Simulation summary

Crystal; Space group; System; Functional; Rhenium Bader net charge at a total defect charge of +1 [e]; Rhenium Bader net charge at a total defect charge of 0 [e]
ordered Ga₀.₅Al₀.₅Sb; P-4m2; Re incorporated on the Al sublattice, an ordered alloy; r2SCAN+rVV10; 0.02; -0.04